substitutional P on the Si site with added H near the SiO2/Si(001) interface, 3.7 angstroms inside the silicon from interface 1; HSE (remark: one site in one model; not checked against measurements); binding energy (positive = bound) relative to interstitial H located 7.1 Å into the Si, with the Fermi level at the Si valence band maximum: -0.19 eV; binding energy with respect to the hydrogen interstitial 7.1 Å deep in the silicon (positive when bound) for a Fermi level in the middle of the silicon band gap: 0.52 eV; energy released on capture of an interstitial H atom from 7.1 Å inside the Si (EC − EF = 0 in Si): 0.98 eV